Simulation summary

compound, case, method, remark, Pt 4f7/2 core-level binding energy relative to EF (calibrated against one experimental peak) [eV], XPS chemical shift of Pt 4f7/2 from the substrate component [eV]
0.25 ML O(fcc)/Pt(111)-(2×2), "surface Pt atom (bonded to O and 9 Pt, and to C of the adsorbate; 0.8 Å below the adsorbate-free surface's top heavy atom) beside the adsorbed product of the step RuCp2 → Ru(C5H5)* + C5H5*, θ = 0.94 nm⁻²", RPBE ΔSCF on r2SCAN+rVV10 geometries, "its lab check passed, but had no case like this; the program warned about the relaxation's electronic state; the product may have lower forms", 71.51, 0.45